{"formula": "U2Pt2Sn", "sg": "P4/mbm", "xc": "rVV10", "net spin moment [μ_B/atom]": 0.86}
{"formula": "NaO₂Cl(001) surface", "sg": "C2/c", "case": "film 11.4 angstroms in thickness", "xc": "HSE", "electron affinity (EA) [eV]": 1.47}
{"formula": "ZrTiSn", "sg": "P-62m", "xc": "DFT-LDA", "average DOS within approximately ±0.4 eV of the Fermi level [states/eV per atom]": 0.831}
{"formula": "Zn₃Cd₃S₂SeTe₃", "sg": "Cm", "xc": "PET-OMat-S (machine-learned potential)", "K0 [GPa]": 46}
{"formula": "MnAl5", "sg": "P6322", "case": "(10-10) surface, 12.4 Å film", "xc": "OFR2", "remark": "doubtful", "average DOS within approximately ±0.2 eV of the Fermi level [states/eV per atom]": 0.547}
{"formula": "LiNiF₃", "sg": "R-3", "xc": "GGA-PBEsol", "computed largest gap near EF [eV]": 1.499, "computed energy gap between occupied and unoccupied states [eV]": 1.499}
{"formula": "ZrSc₁₇As₆P₉S₃", "sg": "P1", "xc": "HSE", "average DOS within approximately ±0.4 eV of the Fermi level [states/eV per atom]": 0.189}
{"formula": "Bi₂In₃SbTe₉", "sg": "Cm", "xc": "rVV10", "lowest q = 0 optical phonon frequency ν_opt (minus sign if imaginary) [cm⁻¹]": 31.63}
{"formula": "YCu₂Ga₂", "sg": "I4/mmm", "case": "Sc substitutional on Y, 1/5 substitution", "xc": "r²SCAN", "average DOS within approximately ±0.4 eV of the Fermi level [states/eV per atom]": 0.455}
{"formula": "AgP3O8", "sg": "C2/m", "xc": "r²SCAN", "CBM effective mass [m_e]": 0.55}
{"formula": "Ni8P", "sg": "I4/mmm", "xc": "r²SCAN", "remark": "doubtful", "lowest q = 0 optical phonon frequency ν_opt (minus sign if imaginary) [cm⁻¹]": 149.9}
{"formula": "Pt₄Zn₃Ga", "sg": "Fmmm", "xc": "GGA-PBEsol", "atomic volume [A^3/atom]": 14.1}
{"formula": "Mn2Fe5Co", "sg": "R3m", "case": "(11-20) surface, 3.6 Å film", "xc": "GGA-PBEsol", "remark": "doubtful", "average DOS within approximately ±0.2 eV of the Fermi level [states/eV per atom]": 1.214, "spin polarization near the Fermi level [%]": -12.83, "maximum local spin moment [Bohr magnetons]": 3.358}
{"formula": "BaH₂SiP₄O₁₄", "sg": "P-1", "case": "N substitutional on O (site 5 of 7), 3.57% N substitution", "xc": "HSE", "remark": "doubtful: the result may have an error that comes from the set-up or the analysis", "maximum local spin moment [Bohr magnetons]": 0.302}
{"formula": "SrSiAs2", "case": "(110) film, about 10 Å thick (on the ordered crystal's own axes)", "xc": "r²SCAN", "computed direct gap Eg,dir [eV]": 1.553}
{"formula": "MnSb₂S₄", "sg": "P-1", "case": "Cl substitutional on S (site 2 of 4), 1/16 substitution", "xc": "HSE", "remark": "not the ground state; doubtful: it includes the strain energy of another functional's geometry", "substitution energy E_sub [eV]": 0.59}
{"formula": "Cd₅HgS₂Se₄", "sg": "P3", "case": "Au substitutional on Cd (next to 1 S and 3 Se), 1/15 substitution", "xc": "HSE", "computed largest gap near EF [eV]": 0.741, "computed energy gap between occupied and unoccupied states [eV]": 0.000, "M_tot per cell [Bohr magnetons]": 1, "maximum local spin moment [Bohr magnetons]": 0.192}
{"formula": "BaCaSn", "case": "thin (001)-oriented layer, ≈10-Å-thick layer", "xc": "rVV10", "electron affinity (EA) [eV]": 2.48}
{"formula": "Ti₄In₃(0001) surface", "sg": "P6₃/m", "case": "film 11.8 angstroms in thickness", "xc": "r²SCAN", "electron work function [eV]": 4.32}
{"formula": "Hf2TiRh3", "sg": "P4/mmm", "case": "(110) surface, 8.7 Å film", "xc": "r²SCAN", "average nearest-neighbor distance [angstrom]": 2.667, "film thickness t from the outermost nuclear positions [angstrom]": 6.898, "shortest nearest-neighbor distance [angstrom]": 2.527}
{"formula": "ordered Cs₀.₂₅Rb₀.₂₅K₀.₅NaSe", "sg": "I4mm", "xc": "PET-OMat-S (machine-learned potential)", "atomic volume [A^3/atom]": 31.8}
{"formula": "TaNb₆MoC₄", "sg": "P3m1", "case": "neutral vacancy on the Mo sublattice, 48-atom host supercell", "xc": "HSE", "average DOS within approximately ±0.4 eV of the Fermi level [states/eV per atom]": 0.297}
{"formula": "BiSb₃SeTe₅", "sg": "Pm", "xc": "B3LYP", "median energy of optical transitions [eV]": 2.550}
{"formula": "ordered TaAs₁.₅P₀.₅", "sg": "C2/m", "case": "Pb substitutional on As (8-fold site), 1/18 substitution", "xc": "r²SCAN", "substitution energy E_sub [eV]": 2.39}